At the the study of a defect (r2SCAN, against HSE06's band edges) level, a Cu dopant on a Si site in 4H-SiC (space group P6<sub>3</sub>mc, No. 186) shows a defect's formation energy in mid-gap, under the growth that favours it of 4.63 eV and a defect's formation energy in mid-gap on its cheapest site, under the growth that favours it of 4.63 eV.
According to r2SCAN, against HSE06's band edges, K on Ba's site in Ba3SnO4 (space group Pmn21) has a defect's donor level, below the conduction-band bottom of 2.23 eV and a dopant acceptor level above the valence-band top of 0.69 eV.
According to r2SCAN meta-GGA, wurtzite-stannite Cu<sub>2</sub>CdGeS<sub>4</sub> (space group Pmn2<sub>1</sub>, No. 31) has an electrons' distance to the next band at their edge of 0.72 eV, a holes' least distance to the next band, among the states near their edge of 0.00 eV, a hole mass in the lightest direction of 0.54 mₑ, a hole mass in the heaviest direction of 1.91 mₑ, a distance from the holes' edge to the other spin's of 0.00 eV and a holes' distance to the next band at their edge of 0.08 eV.
At the r2SCAN meta-GGA level, the (010) surface plane of ZrSn<sub>2</sub> (space group Fddd, No. 70) shows a work function of 4.42 eV.
At the HSEsol level, NiGa<sub>14</sub>AlO<sub>24</sub> (space group P1, No. 1) shows a volume of 10.1 Å³/atom.
At the HSE06 hybrid DFT level, Cu2ZnGeTe4 (space group I-42m) shows a formation energy of -0.30 eV/atom.
According to r2SCAN meta-GGA, Mn<sub>2</sub>TaSe<sub>6</sub> (space group P-31m, No. 162) has a net magnetic moment of 0.78 μB/atom.
At the DD-RSH-CAM with spin-orbit coupling level, Mg<sub>2</sub>Al<sub>2</sub>Se<sub>3</sub>S<sub>2</sub> (space group P-3m1, No. 164) shows a calculated excess of the least direct gap over the band gap by DD-RSH-CAM of 0.05 eV.
According to a learned potential, on slabs that it relaxed and DFT didn't, CuSi<sub>2</sub>P<sub>3</sub> (space group Cc, No. 9) has a mean surface energy of the equilibrium shape, from slabs that a learned potential relaxed and DFT didn't of 1.16 J/m², a share of the equilibrium shape on its main form of face, from slabs that a learned potential relaxed and DFT didn't of 19 %, a flatness of the equilibrium shape, from slabs that a learned potential relaxed and DFT didn't of 1.01, an elongation of the equilibrium shape, from slabs that a learned potential relaxed and DFT didn't of 1.08 and a sphericity of the equilibrium shape, from slabs that a learned potential relaxed and DFT didn't of 0.95.
At the r2SCAN meta-GGA level, GdGa<sub>2</sub> (space group P6/mmm, No. 191) shows an elongation of the equilibrium shape of 1, a flatness of the equilibrium shape of 1.08, a mean surface energy of the equilibrium shape of 1.142 J/m², a formation energy of a 5 nm particle of -0.545 eV per atom and a sphericity of the equilibrium shape of 0.92.
At the r2SCAN meta-GGA level, Sc<sub>5</sub>C<sub>2</sub>Br<sub>9</sub> (space group P-1, No. 2) shows a shear modulus of 12 GPa and a Young's modulus of 31 GPa.
According to HSE06 hybrid DFT, Ag16BiAl15Se8S24 (space group P1) has a volume of 22.6 Å³/atom.
At the r2SCAN+rVV10, against HSE06's band edges level, Na on Cd's site in MgCd3S4 (space group P-43m) shows a defect's deepest level, from the nearer band edge of 0.64 eV and a dopant acceptor level above the valence-band top of 0.64 eV.
At the r2SCAN meta-GGA level, Sr<sub>2</sub>PtTe (space group Fm-3m, No. 225) shows an energy of the cheapest swap of two unlike atoms of -0.28 eV.
According to r2SCAN+rVV10, La<sub>3</sub>HfO (space group Pm-3m, No. 221) has a bulk modulus of 69 GPa.
According to r2SCAN meta-GGA, Ca<sub>5</sub>Ga<sub>6</sub>O<sub>14</sub> (space group Cmc2<sub>1</sub>, No. 36) has a depth of the self-trapped hole's level of 2.52 eV and a hole self-trapping energy of 1.086 eV.
At the r2SCAN meta-GGA level, the (121) surface plane of Ta<sub>2</sub>B (space group I4/m, No. 87) shows a surface energy of 3.31 J/m2.
At the r2SCAN meta-GGA level, Y<sub>4</sub>HfN<sub>4</sub> (space group R-3m, No. 166) shows a net magnetic moment of 0.00 μB/atom.
At the r2SCAN meta-GGA level, Sc<sub>16</sub>Ge<sub>15</sub>SiO<sub>56</sub> (space group R-3m, No. 166) shows a formation energy of -2.81 eV/atom.
According to r2SCAN+rVV10, the (001) surface of Bi4Sb3S (space group Pm) has a surface energy of 0.33 J/m2.
At the r2SCAN meta-GGA level, the (10-1) surface of Gd4O4(BO3)Cl (space group P21/c) shows a surface energy of 0.88 J/m2.
At the r2SCAN meta-GGA level, Ta<sub>2</sub>SiC (space group P6<sub>3</sub>/mmc, No. 194) shows a density of 12.17 g/cm³, an energy above competing phases of 68 meV/atom, a cohesive energy of 7.62 eV/atom and a states at Fermi level of 0.28 per eV per atom.
At the r2SCAN meta-GGA level, the (021) surface plane of Sc<sub>3</sub>Se (space group Pnma, No. 62) shows a work function of 3.19 eV.
According to r2SCAN+U, BaTa2V2O11 (space group R-3m) has a net magnetic moment of 0.00 μB/atom.
According to band alignment (HSE06, as a correction to r2SCAN+rVV10), the (110) surface plane of thortveitite-type Cd<sub>2</sub>As<sub>2</sub>O<sub>7</sub> (remark: about 0.5 eV less on a face of like energy) has a limiting barrier from InP by HSE06 of -0.13 eV and a barrier for electrons from InP by HSE06 at the most stable face of -0.13 eV.
According to B3LYP, Ba<sub>8</sub>Sr<sub>7</sub>Bi<sub>8</sub>ZnIn<sub>8</sub>O<sub>48</sub> (space group P1, No. 1) has a formation energy of -1.94 eV/atom.
At the r2SCAN+U level, Lu<sub>16</sub>Cu<sub>15</sub>MoO<sub>48</sub> (space group P-1, No. 2) shows a density of 8.78 g/cm³, an energy above competing phases of 83 meV/atom and a states at Fermi level of 0.04 per eV per atom.
According to r2SCAN+rVV10, Sc<sub>12</sub>Ni<sub>6</sub>Te (space group Im-3, No. 204) has a volume of 19.2 Å³/atom.
At the r2SCAN meta-GGA level, WFe<sub>2</sub> (space group P6<sub>3</sub>/mmc, No. 194) shows a bulk modulus of 228 GPa.
At the r2SCAN meta-GGA level, ScMnSi<sub>2</sub> (space group Pbam, No. 55) shows a largest atomic moment of 2.40 μB, a magnetisation of 0.00 T, a size of the spin polarisation at Fermi level of 0.00 % and a lead of parallel spins over the best other order of -59 meV per magnetic atom.
According to r2SCAN meta-GGA, the (001) surface plane of orthorhombic BaZn<sub>2</sub>As<sub>2</sub> (remark: on (001), with the saddle 0.62 eV below the gas) has a barrier to splitting gaseous H2O in r2SCAN of 0.00 eV.
According to r2SCAN meta-GGA, NiPt<sub>4</sub>Zn<sub>3</sub> (space group I4/mmm, No. 139) (remark: the magnetic order is undecided) has a net magnetic moment of 0.00 μB/atom.